Calculated properties

When the S 2p3/2 core level of ottemannite tin sesquisulfide in Pnma is calculated with HSE, the core-electron binding energy (CEBE) measured from the VB top is 160.70 eV.

When the O 1s core level of α-gallium(III) oxide in R-3c (reference: IrO2, in space group 136) is calculated with r²SCAN, the core-electron binding energy (CEBE) measured from the VB top is 528.27 eV, the core-electron binding energy shift (ΔCEBE) is -1.73 eV, the initial-state core-level shift is -3.48 eV and the final-state screening contribution to the chemical shift is 1.75 eV.

When the O 1s core level of Mg3Nb6O11 in P-3m1 is calculated with HSE, the core-electron binding energy (CEBE) measured from the VB top is 529.68 eV.

When the Si 2p core level of SiNF in Pmn21 (reference: silicon, in space group 227) is calculated with r²SCAN, the core-electron binding energy (CEBE) measured from the VB top is 100.58 eV, the core-electron binding energy shift (ΔCEBE) is 1.79 eV, the initial-state core-level shift is -0.37 eV and the final-state screening contribution to the chemical shift is 2.16 eV.

When the In 3d5/2 core level of InGa7N8 in Cm is calculated with HSE, the core-electron binding energy (CEBE) measured from the VB top is 439.93 eV.

When the O 1s core level of BaV10O15 in Cmce (reference: IrO2, in space group 136) is calculated with r²SCAN, the core-electron binding energy (CEBE) measured from the VB top is 530.33 eV, the core-electron binding energy shift (ΔCEBE) is 0.33 eV, the initial-state core-level shift is -0.57 eV and the final-state screening contribution to the chemical shift is 0.89 eV.

We ran r²SCAN on the N 1s core level of indium nitride (reference: TiN, in space group 225) and found that its core-electron binding energy (CEBE) measured from the VB top is 395.02 eV, its core-electron binding energy shift (ΔCEBE) is -2.15 eV, its initial-state core-level shift is -2.11 eV and its final-state screening contribution to the chemical shift is -0.04 eV.

When the O 1s core level of Ba7SrTi8O24 in I4mm is calculated with HSE, the core-electron binding energy (CEBE) measured from the VB top is 526.40 eV.